- HfPb4Zr in P-1, triclinic: vdW-DF-cx average DOS within approximately ±0.4 eV of the Fermi level 0.454 states/eV per atom
- La2Br4ICl in Amm2: HISS (remark: doubtful) direction-averaged hole mass m_h (harmonic mean) 1.277 m₀
- MoReV2 in F-43m, cubic: r²SCAN average DOS within approximately ±0.2 eV of the Fermi level 0.460 states/eV per atom, mean Fermi speed 5.870 10⁵ m/s
- Ca2Mn3AgGe4 in C222: GGA-PBEsol (remark: doubtful) net spin moment 0.4 μ_B/atom